DFT results

V_Mo^0 in YMo4N5 [P4/mmm] (30-atom supercell, referenced to the pure elements) was studied in PBE (remark: doubtful: it includes the strain energy of another functional's geometry), where its formation energy equals 1.43 eV.

V_O^0 (site 3 of 3) in Ru3IrO8 [C2/m] (24-atom supercell, referenced to the pure elements) was studied in PBEsol, where its formation energy equals 3.88 eV.

Within PET-OMAD-S (machine-learned potential), a neutral In interstitial in Mg5In [P-62m] (36-atom cell, Mg-rich) is found to have a formation energy of 2.07 eV.

V_Na^0 in NaCuSe [Cmme] (referenced to the elemental phases, 24 atoms per supercell, biaxial ε_∥ = +0.8% in (110)) was studied in PET-MAD-S 1.6+D3(BJ) (machine-learned potential), where its formation energy equals 1.74 eV.

A neutral Co-on-Al antisite in CoAl [C2/m] (36-atom cell, Al-rich) was studied in r²SCAN (remark: doubtful: it includes the strain energy of another functional's geometry), where its formation energy equals 1.64 eV.

V_S^0 (site 2 of 2) in LiGaS2 [Pna2_1] (32-atom supercell, referenced to the pure elements) was studied in SevenNet-0 (machine-learned potential), where its formation energy equals 2.60 eV.

Within SevenNet-0 (machine-learned potential), V_Ti^0 in TiIrO4 [Cmmm] (24-atom supercell, referenced to the pure elements) is found to have a formation energy of 9.13 eV.

Within MACE-MPA-0 (machine-learned potential), Al_Ni^0 in Ni2TiAl [Fm-3m] (32-atom supercell, referenced to the pure elements) is found to have a formation energy of 0.96 eV.

Within PET-MAD-S 1.6 (machine-learned potential), a neutral Si-on-Sn antisite in SnSi7 [Pm] (under -1% of biaxial strain in the (001) plane ({10-10} on the underlying hexagonal axes), 32-atom cell, Sn-rich) is found to have a formation energy of -0.76 eV.

In_i^0 in In2AlP3 [P3m1] (24-atom supercell, referenced to the pure elements) was studied in LDA (remark: doubtful: it includes the strain energy of another functional's geometry), where its formation energy equals 3.38 eV.

Within PBEsol, Al_i^0 in ordered Ga0.5Al0.5P [Pmn2_1] (32-atom supercell, referenced to the pure elements) (remark: doubtful: it includes the strain energy of another functional's geometry) is found to have a formation energy of 3.42 eV.

Within PBEsol, V_Ge^0 in SrPbGe2O6 [P4/mmm] (30-atom supercell, referenced to the pure elements) is found to have a formation energy of 5.34 eV.